First-principles data

According to HISS, C substituting for O near the a-HfO2/a-In3GaZn2O8 interface (in the amorphous In3GaZn2O8, 6.4 Å away from interface 2) (remark: one site in one model; shallow levels aren't counted; includes a wider rearrangement of the stack) has a preferred charge state for a Fermi level at the valence band top of amorphous In3GaZn2O8 of 6 e and a stable charge q with the Fermi energy at the amorphous In3GaZn2O8 conduction-band edge of 4 e.

At the r2SCAN level, N on O's site near the interface of amorphous Al2O3 on amorphous In3GaZn2O8 (6.9 Å into the amorphous In3GaZn2O8 from interface 1, at a site bonded to 1 Ga + 1 In + 2 Zn) (remark: one site in one model; shallow levels aren't counted; includes a wider rearrangement of the stack; a more oxidized form may be more stable) shows a preferred charge state for a Fermi level at the valence band top of amorphous In3GaZn2O8 of 5 e and a stable charge q with the Fermi energy at the amorphous In3GaZn2O8 conduction-band edge of -1 e.